First-principles data

compound; space group; system; method; remark; result
CaZnSbF; P4/nmm; hole transport; HSE06 with spin–orbit coupling; -; "Seebeck coefficient at 600 K and a carrier concentration of 1e+18 cm⁻³ 620 uV/K; Seebeck coefficient at 600 K and a carrier concentration of 1e+19 cm⁻³ 426 uV/K; Seebeck coefficient at 600 K and a carrier concentration of 1e+20 cm⁻³ 252 uV/K; Seebeck coefficient at 600 K and a carrier concentration of 1e+21 cm⁻³ 94 uV/K"
ilmenite-type sodium bismuthate(V); -; hole transport; r2SCAN with spin–orbit coupling; "The undoped crystal's own electrons and holes change the coefficient by 10 μV/K or more up to 10¹⁸ per cm³ at 900 K, and the second set's often at heavier doping and lower temperature too. Those values hang on the gap, and on giving electrons and holes the same relaxation time. r2SCAN usually makes a gap too narrow. HSE06 gives these bands a gap of 2.66 eV; The holes are so heavy that they may hop rather than move in bands, which the calculation assumes"; "Seebeck coefficient at 600 K and a carrier concentration of 1e+18 cm⁻³ 909 uV/K; Seebeck coefficient at 600 K and a carrier concentration of 1e+19 cm⁻³ 711 uV/K; Seebeck coefficient at 600 K and a carrier concentration of 1e+20 cm⁻³ 513 uV/K; Seebeck coefficient at 600 K and a carrier concentration of 1e+21 cm⁻³ 315 uV/K"
Sr4SnS5; I4; mobile electrons; HSE06 with spin–orbit coupling; -; "Seebeck coefficient at 600 K and a carrier concentration of 1e+18 cm⁻³ -631 uV/K; Seebeck coefficient at 600 K and a carrier concentration of 1e+19 cm⁻³ -434 uV/K; Seebeck coefficient at 600 K and a carrier concentration of 1e+20 cm⁻³ -252 uV/K; Seebeck coefficient at 600 K and a carrier concentration of 1e+21 cm⁻³ -104 uV/K"
ordered In0.25Al0.75As; P-43m; mobile electrons; HSE06 with spin–orbit coupling; -; "Seebeck coefficient at 600 K and a carrier concentration of 1e+18 cm⁻³ -582 uV/K; Seebeck coefficient at 600 K and a carrier concentration of 1e+19 cm⁻³ -386 uV/K; Seebeck coefficient at 600 K and a carrier concentration of 1e+20 cm⁻³ -201 uV/K; Seebeck coefficient at 600 K and a carrier concentration of 1e+21 cm⁻³ -78 uV/K"
BaLu2O4; Fd-3m; electrons; HSE06 with spin–orbit coupling; -; "Seebeck coefficient at 600 K and a carrier concentration of 1e+18 cm⁻³ -469 uV/K; Seebeck coefficient at 600 K and a carrier concentration of 1e+19 cm⁻³ -274 uV/K; Seebeck coefficient at 600 K and a carrier concentration of 1e+20 cm⁻³ -108 uV/K"
rhombohedral yttrium oxyfluoride; R-3m; mobile electrons; r2SCAN with spin–orbit coupling; -; "Seebeck coefficient at 600 K and a carrier concentration of 1e+18 cm⁻³ -724 uV/K; Seebeck coefficient at 600 K and a carrier concentration of 1e+19 cm⁻³ -525 uV/K; Seebeck coefficient at 600 K and a carrier concentration of 1e+20 cm⁻³ -327 uV/K; Seebeck coefficient at 600 K and a carrier concentration of 1e+21 cm⁻³ -132 uV/K"
C15 Laves phase BaPd2; Fd-3m; hole transport; HSE06 with spin–orbit coupling; -; "Seebeck coefficient at 600 K and a carrier concentration of 1e+18 cm⁻³ -41 uV/K; Seebeck coefficient at 600 K and a carrier concentration of 1e+19 cm⁻³ -40 uV/K; Seebeck coefficient at 600 K and a carrier concentration of 1e+20 cm⁻³ -37 uV/K; Seebeck coefficient at 600 K and a carrier concentration of 1e+21 cm⁻³ 18 uV/K"
BOS; P1; hole transport; HSE06 with spin–orbit coupling; -; "Seebeck coefficient at 600 K and a carrier concentration of 1e+18 cm⁻³ 581 uV/K; Seebeck coefficient at 600 K and a carrier concentration of 1e+19 cm⁻³ 384 uV/K; Seebeck coefficient at 600 K and a carrier concentration of 1e+20 cm⁻³ 196 uV/K; Seebeck coefficient at 600 K and a carrier concentration of 1e+21 cm⁻³ 68 uV/K"
AgIn5Se4S4; P-42m; mobile electrons; HSE06 with spin–orbit coupling; -; "Seebeck coefficient at 600 K and a carrier concentration of 1e+18 cm⁻³ -366 uV/K; Seebeck coefficient at 600 K and a carrier concentration of 1e+19 cm⁻³ -181 uV/K; Seebeck coefficient at 600 K and a carrier concentration of 1e+20 cm⁻³ -58 uV/K"
ruthenium(III) bromide; Pmmn; mobile electrons; HSE06 with spin–orbit coupling; -; "Seebeck coefficient at 600 K and a carrier concentration of 1e+18 cm⁻³ -699 uV/K; Seebeck coefficient at 600 K and a carrier concentration of 1e+19 cm⁻³ -501 uV/K; Seebeck coefficient at 600 K and a carrier concentration of 1e+20 cm⁻³ -302 uV/K; Seebeck coefficient at 600 K and a carrier concentration of 1e+21 cm⁻³ -110 uV/K"
silver orthoarsenate; R3c; hole transport; r2SCAN with spin–orbit coupling; The undoped crystal's own electrons and holes change the coefficient by 10 μV/K or more up to 10¹⁸ per cm³ at 300 K, up to 10²⁰ at 600 K and up to 10²⁰ at 900 K, and the second set's often at heavier doping and lower temperature too. Those values, of which some even have their sign reversed, hang on the gap, and on giving electrons and holes the same relaxation time. r2SCAN usually makes a gap too narrow. HSE06 gives these bands a gap of 1.40 eV; "Seebeck coefficient at 600 K and a carrier concentration of 1e+18 cm⁻³ -237 uV/K; Seebeck coefficient at 600 K and a carrier concentration of 1e+19 cm⁻³ 22 uV/K; Seebeck coefficient at 600 K and a carrier concentration of 1e+20 cm⁻³ 364 uV/K; Seebeck coefficient at 600 K and a carrier concentration of 1e+21 cm⁻³ 184 uV/K"
Zn2SnGeAs4; I-4; mobile electrons; HSE06 with spin–orbit coupling; -; "Seebeck coefficient at 600 K and a carrier concentration of 1e+18 cm⁻³ -235 uV/K; Seebeck coefficient at 600 K and a carrier concentration of 1e+19 cm⁻³ -115 uV/K; Seebeck coefficient at 600 K and a carrier concentration of 1e+20 cm⁻³ -113 uV/K"
CdI2-type silicon disulfide; P-3m1; mobile electrons; HSE06 with spin–orbit coupling; -; "Seebeck coefficient at 600 K and a carrier concentration of 1e+18 cm⁻³ -660 uV/K; Seebeck coefficient at 600 K and a carrier concentration of 1e+19 cm⁻³ -462 uV/K; Seebeck coefficient at 600 K and a carrier concentration of 1e+20 cm⁻³ -265 uV/K; Seebeck coefficient at 600 K and a carrier concentration of 1e+21 cm⁻³ -88 uV/K"
monazite-type yttrium orthophosphate; -; mobile electrons; r2SCAN with spin–orbit coupling; -; "Seebeck coefficient at 600 K and a carrier concentration of 1e+18 cm⁻³ -730 uV/K; Seebeck coefficient at 600 K and a carrier concentration of 1e+19 cm⁻³ -532 uV/K; Seebeck coefficient at 600 K and a carrier concentration of 1e+20 cm⁻³ -338 uV/K; Seebeck coefficient at 600 K and a carrier concentration of 1e+21 cm⁻³ -163 uV/K"
Ag2InGaTe4; I-42m; hole transport; r2SCAN with spin–orbit coupling; The undoped crystal's own electrons and holes change the coefficient by 10 μV/K or more up to 10¹⁸ per cm³ at 300 K, up to 10¹⁹ at 600 K and up to 10²⁰ at 900 K, and the second set's often at heavier doping and lower temperature too. Those values, of which some even have their sign reversed, hang on the gap, and on giving electrons and holes the same relaxation time. r2SCAN usually makes a gap too narrow. HSE06 gives these bands a gap of 0.43 eV; "Seebeck coefficient at 600 K and a carrier concentration of 1e+18 cm⁻³ -83 uV/K; Seebeck coefficient at 600 K and a carrier concentration of 1e+19 cm⁻³ 166 uV/K; Seebeck coefficient at 600 K and a carrier concentration of 1e+20 cm⁻³ 174 uV/K; Seebeck coefficient at 600 K and a carrier concentration of 1e+21 cm⁻³ 75 uV/K"
strontium selenite; Pnma; mobile electrons; HSE06 with spin–orbit coupling; -; "Seebeck coefficient at 600 K and a carrier concentration of 1e+18 cm⁻³ -762 uV/K; Seebeck coefficient at 600 K and a carrier concentration of 1e+19 cm⁻³ -564 uV/K; Seebeck coefficient at 600 K and a carrier concentration of 1e+20 cm⁻³ -365 uV/K; Seebeck coefficient at 600 K and a carrier concentration of 1e+21 cm⁻³ -164 uV/K"
triclinic CaSi2O5; -; hole transport; HSE06 with spin–orbit coupling; -; "Seebeck coefficient at 600 K and a carrier concentration of 1e+18 cm⁻³ 738 uV/K; Seebeck coefficient at 600 K and a carrier concentration of 1e+19 cm⁻³ 539 uV/K; Seebeck coefficient at 600 K and a carrier concentration of 1e+20 cm⁻³ 341 uV/K; Seebeck coefficient at 600 K and a carrier concentration of 1e+21 cm⁻³ 142 uV/K"
alpha-antimony(III,V) oxide; -; mobile electrons; HSE06 with spin–orbit coupling; -; "Seebeck coefficient at 600 K and a carrier concentration of 1e+18 cm⁻³ -605 uV/K; Seebeck coefficient at 600 K and a carrier concentration of 1e+19 cm⁻³ -407 uV/K; Seebeck coefficient at 600 K and a carrier concentration of 1e+20 cm⁻³ -214 uV/K; Seebeck coefficient at 600 K and a carrier concentration of 1e+21 cm⁻³ -61 uV/K"
TlSn2Br5; I4/mcm; hole transport; HSE06 with spin–orbit coupling; -; "Seebeck coefficient at 600 K and a carrier concentration of 1e+18 cm⁻³ 733 uV/K; Seebeck coefficient at 600 K and a carrier concentration of 1e+19 cm⁻³ 534 uV/K; Seebeck coefficient at 600 K and a carrier concentration of 1e+20 cm⁻³ 336 uV/K; Seebeck coefficient at 600 K and a carrier concentration of 1e+21 cm⁻³ 144 uV/K"
Ba2PtZrO6; Fm-3m; mobile electrons; r2SCAN with spin–orbit coupling; -; "Seebeck coefficient at 600 K and a carrier concentration of 1e+18 cm⁻³ -691 uV/K; Seebeck coefficient at 600 K and a carrier concentration of 1e+19 cm⁻³ -492 uV/K; Seebeck coefficient at 600 K and a carrier concentration of 1e+20 cm⁻³ -294 uV/K; Seebeck coefficient at 600 K and a carrier concentration of 1e+21 cm⁻³ -103 uV/K"
K2CuVSe4; Fddd; holes; r2SCAN with spin–orbit coupling; The undoped crystal's own electrons and holes change the coefficient by 10 μV/K or more up to 10¹⁸ per cm³ at 900 K, and the second set's often at heavier doping and lower temperature too. Those values hang on the gap, and on giving electrons and holes the same relaxation time. r2SCAN usually makes a gap too narrow. HSE06 gives these bands a gap of 1.89 eV; "Seebeck coefficient at 600 K and a carrier concentration of 1e+18 cm⁻³ 718 uV/K; Seebeck coefficient at 600 K and a carrier concentration of 1e+19 cm⁻³ 520 uV/K; Seebeck coefficient at 600 K and a carrier concentration of 1e+20 cm⁻³ 323 uV/K; Seebeck coefficient at 600 K and a carrier concentration of 1e+21 cm⁻³ 141 uV/K"
LiHgPO4; P-421m; hole transport; HSE06 with spin–orbit coupling; -; "Seebeck coefficient at 600 K and a carrier concentration of 1e+18 cm⁻³ 777 uV/K; Seebeck coefficient at 600 K and a carrier concentration of 1e+19 cm⁻³ 578 uV/K; Seebeck coefficient at 600 K and a carrier concentration of 1e+20 cm⁻³ 380 uV/K; Seebeck coefficient at 600 K and a carrier concentration of 1e+21 cm⁻³ 185 uV/K"
TeSe2; C2; mobile electrons; HSE06 with spin–orbit coupling; -; "Seebeck coefficient at 600 K and a carrier concentration of 1e+18 cm⁻³ -461 uV/K; Seebeck coefficient at 600 K and a carrier concentration of 1e+19 cm⁻³ -273 uV/K; Seebeck coefficient at 600 K and a carrier concentration of 1e+20 cm⁻³ -147 uV/K; Seebeck coefficient at 600 K and a carrier concentration of 1e+21 cm⁻³ -97 uV/K"
MgCdSeS; R3m; mobile electrons; HSE06 with spin–orbit coupling; -; "Seebeck coefficient at 600 K and a carrier concentration of 1e+18 cm⁻³ -369 uV/K; Seebeck coefficient at 600 K and a carrier concentration of 1e+19 cm⁻³ -183 uV/K; Seebeck coefficient at 600 K and a carrier concentration of 1e+20 cm⁻³ -57 uV/K"
Sr6TeSe2S3; C2/m; hole transport; r2SCAN with spin–orbit coupling; -; "Seebeck coefficient at 600 K and a carrier concentration of 1e+18 cm⁻³ 566 uV/K; Seebeck coefficient at 600 K and a carrier concentration of 1e+19 cm⁻³ 369 uV/K; Seebeck coefficient at 600 K and a carrier concentration of 1e+20 cm⁻³ 185 uV/K; Seebeck coefficient at 600 K and a carrier concentration of 1e+21 cm⁻³ 50 uV/K"
ZnVAsO6; P-31c; hole transport; HSE06 with spin–orbit coupling; -; "Seebeck coefficient at 600 K and a carrier concentration of 1e+18 cm⁻³ 790 uV/K; Seebeck coefficient at 600 K and a carrier concentration of 1e+19 cm⁻³ 592 uV/K; Seebeck coefficient at 600 K and a carrier concentration of 1e+20 cm⁻³ 393 uV/K; Seebeck coefficient at 600 K and a carrier concentration of 1e+21 cm⁻³ 196 uV/K"
Ag3HfF7; Cm; hole transport; r2SCAN with spin–orbit coupling; The holes are so heavy that they may hop rather than move in bands, which the calculation assumes; "Seebeck coefficient at 600 K and a carrier concentration of 1e+18 cm⁻³ 845 uV/K; Seebeck coefficient at 600 K and a carrier concentration of 1e+19 cm⁻³ 647 uV/K; Seebeck coefficient at 600 K and a carrier concentration of 1e+20 cm⁻³ 448 uV/K; Seebeck coefficient at 600 K and a carrier concentration of 1e+21 cm⁻³ 248 uV/K"
Y4Al4O11; Pm; hole transport; r2SCAN with spin–orbit coupling; -; "Seebeck coefficient at 600 K and a carrier concentration of 1e+18 cm⁻³ 619 uV/K; Seebeck coefficient at 600 K and a carrier concentration of 1e+19 cm⁻³ 421 uV/K; Seebeck coefficient at 600 K and a carrier concentration of 1e+20 cm⁻³ 230 uV/K; Seebeck coefficient at 600 K and a carrier concentration of 1e+21 cm⁻³ 70 uV/K"
K(NH3)2NH2; C2221; hole transport; r2SCAN with spin–orbit coupling; The holes are so heavy that they may hop rather than move in bands, which the calculation assumes; "Seebeck coefficient at 600 K and a carrier concentration of 1e+18 cm⁻³ 809 uV/K; Seebeck coefficient at 600 K and a carrier concentration of 1e+19 cm⁻³ 611 uV/K; Seebeck coefficient at 600 K and a carrier concentration of 1e+20 cm⁻³ 412 uV/K; Seebeck coefficient at 600 K and a carrier concentration of 1e+21 cm⁻³ 213 uV/K"
BaCN2; R-3c; electrons; HSE06 with spin–orbit coupling; -; "Seebeck coefficient at 600 K and a carrier concentration of 1e+18 cm⁻³ -556 uV/K; Seebeck coefficient at 600 K and a carrier concentration of 1e+19 cm⁻³ -359 uV/K; Seebeck coefficient at 600 K and a carrier concentration of 1e+20 cm⁻³ -173 uV/K; Seebeck coefficient at 600 K and a carrier concentration of 1e+21 cm⁻³ -40 uV/K"
MgH4C4O6; C2/c; hole transport; r2SCAN with spin–orbit coupling; The holes are so heavy that they may hop rather than move in bands, which the calculation assumes; "Seebeck coefficient at 600 K and a carrier concentration of 1e+18 cm⁻³ 783 uV/K; Seebeck coefficient at 600 K and a carrier concentration of 1e+19 cm⁻³ 584 uV/K; Seebeck coefficient at 600 K and a carrier concentration of 1e+20 cm⁻³ 386 uV/K; Seebeck coefficient at 600 K and a carrier concentration of 1e+21 cm⁻³ 184 uV/K"
RhAsS4; C2/m; hole transport; r2SCAN with spin–orbit coupling; The undoped crystal's own electrons and holes change the coefficient by 10 μV/K or more up to 10¹⁹ per cm³ at 900 K, and the second set's often at heavier doping and lower temperature too. Those values hang on the gap, and on giving electrons and holes the same relaxation time. r2SCAN usually makes a gap too narrow. HSE06 gives these bands a gap of 1.41 eV; "Seebeck coefficient at 600 K and a carrier concentration of 1e+18 cm⁻³ 784 uV/K; Seebeck coefficient at 600 K and a carrier concentration of 1e+19 cm⁻³ 591 uV/K; Seebeck coefficient at 600 K and a carrier concentration of 1e+20 cm⁻³ 393 uV/K; Seebeck coefficient at 600 K and a carrier concentration of 1e+21 cm⁻³ 198 uV/K"